Calculated properties

Formula & Space group & System & Theory & Remark & Result \\
\hline
Na$_5$Fe$_4$As$_5$O$_{24}$Se & I-4c2 & Va$_\text{O}^{0}$ defect & r²SCAN+rVV10 & - & change in net magnetic moment per vacancy 0.00 Bohr magnetons \\
Mg$_3$CaO$_4$ & Cmmm & - & DFT-r2SCAN & - & B$_0$ 149 GPa \\
La2Pd6Si & Immm & (011) surface & RPBE & on (011), C next to Pd, O to La and Pd & RPBE dissociative adsorption energy of CO$_2$ (adjacent fragments) 0.64 eV \\
AlSi$_2$B$_4$O$_6$N$_4$H & P-1 & - & r²SCAN+rVV10 & - & self-trapping energy E$_{ST}$ for electrons 0.68 eV; electron polaron level below the CBM 4.02 eV \\